Simulation summary

Within harmonic transition-state theory on optB88-vdW//rev-vdW-DF2, the loss of one H atom from adsorbed CH3OH to the Mo(110) surface, leaving CH3O* and H*, at a bromine precoverage of 6.2 atoms per nm² (surface cell area 1.12 nm²) (remark: the same calculation in rev-vdW-DF2 missed its lab check on clean surfaces' barriers; any barrier to entering the layer is left out) is found to have a log10 of the reactive sticking probability at 300 °C, assuming no blocking by the layer of 0.0.

Within harmonic transition-state theory on rev-vdW-DF2, the loss of one O atom from adsorbed RuO4 to the Ru(0001) surface, leaving RuO3* and O*, at a hydrogen precoverage of 7.9 atoms per nm² (surface cell area 1.02 nm²) (remark: this method missed its lab check on clean surfaces' barriers; no saddle, as the path falls straight to the products; may be too fast, as any rise to the separated fragments isn't counted) is found to have a log10 of the reactive sticking probability at 300 °C, assuming no blocking by the layer of 0.0.